Simulation summary

When vacancy-mediated Mg diffusion in orthorhombic titanium disilicide (TiSi₂) in Fddd (on Si's site, paired with a vacancy of Si, axes a < b < c) is calculated with RPBE on r2SCAN geometries (remark: not checked against measurements), the solute–vacancy binding energy (positive = attractive) is 0.43 eV.
When vacancy-mediated Zn diffusion in cubic nickel monoaluminide (NiAl) in Pm-3m (on Al's site, paired with a vacancy of Al) is calculated with DFT (r2SCAN) (remark: not checked against measurements), the solute–vacancy binding energy (positive = attractive) is 0.08 eV.
When vacancy-mediated Co diffusion in cubic titanium carbide (TiC) in Fm-3m (on Ti's site, paired with a vacancy of Ti) is calculated with optB86b-vdW on r2SCAN geometries (remark: not checked against measurements), the solute–vacancy binding energy (positive = attractive) is 0.92 eV.
We ran RPBE on r2SCAN geometries on Ti migration by the vacancy mechanism in Mo2N in I41/amd (on Mo's site, paired with a vacancy of Mo) (remark: not checked against measurements; the host's order may not be its lowest; the perfect host can distort, which makes this less sure; the ideal crystal is unstable in this method; may not be converged with the cell's size) and found that its solute–vacancy binding energy (positive = attractive) is -0.28 eV.
We ran optB86b-vdW on r2SCAN geometries on vacancy-mediated Al diffusion in cubic hafnium nitride (HfN) in Fm-3m (on Hf's site, paired with a vacancy of Hf) (remark: not checked against measurements) and found that its solute–vacancy binding energy (positive = attractive) is 0.25 eV.
When vacancy-mediated Ni diffusion in tetragonal tungsten disilicide (WSi₂) in I4/mmm (on Si's site, paired with a vacancy of Si) is calculated with DFT (r2SCAN) (remark: not checked against measurements; may not be converged with the cell's size; a lower, disordered structure isn't counted), the solute–vacancy binding energy (positive = attractive) is -0.47 eV.
When vacancy-mediated Ge diffusion in cubic scandium trialuminide (Al₃Sc) in Pm-3m (on Al's site, paired with a vacancy of Al) is calculated with RPBE on r2SCAN geometries (remark: not checked against measurements), the solute–vacancy binding energy (positive = attractive) is 0.24 eV.
When vacancy-mediated Sn diffusion in cubic cobalt disilicide (CoSi₂) in Fm-3m (on Si's site, paired with a vacancy of Si) is calculated with optB86b-vdW on r2SCAN geometries (remark: not checked against measurements; a structure wasn't relaxed in its final electronic state; the host rearranges differently round the pair and the lone vacancy), the solute–vacancy binding energy (positive = attractive) is 0.24 eV.
When vacancy-mediated Zn diffusion in cubic ruthenium aluminide (RuAl) in Pm-3m (on Ru's site, paired with a vacancy of Ru) is calculated with PBEsol on r2SCAN geometries (remark: not checked against measurements), the solute–vacancy binding energy (positive = attractive) is 0.25 eV.
When Mn migration by the vacancy mechanism in WC in P-6m2 (on C's site, paired with a vacancy of C) is calculated with PBEsol on r2SCAN geometries (remark: not checked against measurements), the solute–vacancy binding energy (positive = attractive) is 0.33 eV.
When vacancy-mediated Ag diffusion in hexagonal pentatitanium trisilicide (Ti₅Si₃) in P6₃/mcm (on Ti's site, paired with a vacancy of Ti) is calculated with optB86b-vdW on r2SCAN geometries (remark: not checked against measurements), the solute–vacancy binding energy (positive = attractive) is 0.22 eV.
When diffusion of N-site Pt via N vacancies in tetragonal AlTiN₂ in I4₁/amd (an ordered alloy) is calculated with DFT (r2SCAN) (remark: not checked against measurements), the solute–vacancy binding energy (positive = attractive) is 1.32 eV.